Simulation summary

Formula; Symmetry; Case; Theory; Remark; Result
Au2Zn2In; I4/mmm; -; DFT-r2SCAN; -; "unit-cell edge length a 3.731 Å; unit cell dimension c 13.18 Å; ρ_calc 11.58 g/cm^3; average nearest-neighbor distance 2.713 Å; shortest interatomic contact 2.638 Å"
RhAg₂F₈; C2/m, No. 12; -; DFT-PBEsol; -; "N(E) within ~0.4 eV of EF 0.642 states/eV per atom; spin polarization P close to the Fermi level -32.58 %; arithmetic mean of the Voigt and Reuss shear moduli 10.37 GPa; Young's modulus (Voigt–Reuss–Hill average) 28.38 GPa; largest single-site spin moment (m_max) 0.771 Bohr magnetons; Poisson's ratio (Hill) 0.368"
ferrous pyrophosphate; -; (010)-oriented slab, about 12 Å thick; WC; -; largest single-site spin moment (m_max) 3.519 Bohr magnetons
V₂Cr₃; I4/mmm, No. 139; -; SCAN; -; N(E) within ~0.4 eV of EF 0.740 states/eV per atom
zinc-blende aluminum arsenide(1 1 0) surface; F4̄3m, No. 216; 16.1 Å film; DFT-r2SCAN; -; "average nearest-neighbor distance 2.442 Å; extent of the slab's atomic coordinates along the surface normal 14.48 Å; shortest interatomic contact 2.417 Å"
TiBr₂I; Amm2, No. 38; neutral oxygen in an interstitial position, 32-atom cell, from the pure elements; SevenNet-l3i5 (machine-learned potential); doubtful: it includes the strain energy of another functional's geometry; defect formation energy -2.17 eV
SrAuZn2Sn; I4mm; (100) surface, 6.7 Å film; r2SCAN+SOC; doubtful: it includes the strain energy of another functional's geometry; surface formation energy 0.87 J m-2
Hf₂TiSe₄Te₂; Cm, No. 8; -; rVV10; -; N(E) within ~0.2 eV of EF 0.282 states/eV per atom